DFT results

## Ca$_2$CuFeO$_4$ (P4/mmm, #123)
DFT-PBEsol results
DOS near E$_F$ (about ±0.2 eV): 0.425 states/eV per atom
near-E$_F$ spin polarization: -55.68 %
highest spin magnetic moment among all atomic sites: 2.587 Bohr magnetons

## Ti$_2$Ru$_4$IrAl$_3$ (P4mm, #99), -2.4% biaxial strain in (001), no Poisson relaxation
RPBE results
remark: doubtful: the k-mesh, or the interpolation on it, may be too coarse
DOS near E$_F$ (about ±0.2 eV): 0.436 states/eV per atom

## GaSe (F-43m)
RPBE+D3 results
DOS near E$_F$ (about ±0.2 eV): 0.716 states/eV per atom
mean Fermi velocity ⟨v$_F$⟩: 4.141 10⁵ m/s
ΔE (vs. P63mc phase): 377.2 meV atom⁻¹

## BaSrIrO$_4$ (I4mm, #107), (001) in-plane biaxial strain of -3%
DFT-PBE results
DOS near E$_F$ (about ±0.2 eV): 0.492 states/eV per atom

## lanthanum monoselenide (LaSe) (Fm$\bar{3}$m, #225), using the LaS cell parameters
MS2 results
DOS near E$_F$ (about ±0.2 eV): 0.514 states/eV per atom
mean Fermi velocity ⟨v$_F$⟩: 7.825 10⁵ m/s

## TaNbB$_2$ (Amm2, #38), +3% uniaxial strain parallel to [100]
DFT-PBE results
DOS near E$_F$ (about ±0.2 eV): 0.221 states/eV per atom
E$_{strain}$: 13.87 meV atom⁻¹
uniaxial normal stress (compression negative): 12.88 GPa

## PdTaNbS$_6$, nanosheet, uniaxial strain of +6% parallel to the shortest primitive vector
PW91 results
DOS near E$_F$ (about ±0.2 eV): 0.086 states/eV per atom

## FeNiGe (P6$_3$/mmc, #194), (11$\bar{2}$0) in-plane biaxial strain of +2.4%
DFT-PBE results
DOS near E$_F$ (about ±0.2 eV): 0.758 states/eV per atom
near-E$_F$ spin polarization: -44.89 %
highest spin magnetic moment among all atomic sites: 2.369 Bohr magnetons
E$_{strain}$: 1.730 meV atom⁻¹
mean in-plane stress σ$_∥$ (positive = tensile): 2.948 GPa

## FeB-type YNi (Pnma), at 2.5 GPa
DFT-PBEsol results
DOS near E$_F$ (about ±0.2 eV): 0.739 states/eV per atom
melting temperature: 1352 K
measured: YNi (FeB type, Pnma) at ambient pressure: melting point 1070 °C, or 1343 K

## PbSi (P3m1, #156)
DFT-PBEsol results
DOS near E$_F$ (about ±0.2 eV): 0.384 states/eV per atom

## NbPI (P-6m2), at 0.5 GPa
optB88-vdW results
DOS near E$_F$ (about ±0.2 eV): 0.967 states/eV per atom

## InCu2 (P-3m1)
DFT-PBE results
DOS near E$_F$ (about ±0.2 eV): 0.324 states/eV per atom
mean Fermi velocity ⟨v$_F$⟩: 10.12 10⁵ m/s

## NbMoS$_4$, nanosheet, uniaxially strained in-plane by +1.5%, normal to a shortest lattice vector, remaining dimensions unchanged
PW91 results
DOS near E$_F$ (about ±0.2 eV): 0.472 states/eV per atom

## Ca$_2$Pb$_3$SnSb$_2$ (P$\bar{4}$m2, #115)
DFT-PBE results
DOS near E$_F$ (about ±0.2 eV): 0.567 states/eV per atom

## HfZrTiN$_3$ (Imm2, #44), +0.8% uniaxial strain parallel to [100]
DFT-r2SCAN results
DOS near E$_F$ (about ±0.2 eV): 0.386 states/eV per atom
E$_{strain}$: 0.882 meV atom⁻¹
uniaxial normal stress (compression negative): 3.158 GPa

## MoVC$_2$ (R$\bar{3}$m, #166)
DFT-PBEsol results
DOS near E$_F$ (about ±0.2 eV): 0.557 states/eV per atom
mean Fermi velocity ⟨v$_F$⟩: 5.154 10⁵ m/s
direction-averaged Drude plasma frequency: 6.782 eV
free-carrier plasma energy in the ab plane: 6.803 eV
intraband plasma energy for polarisation parallel to the c axis: 6.738 eV
direction-averaged ρλ: 6.004 10⁻¹⁶ Ω m²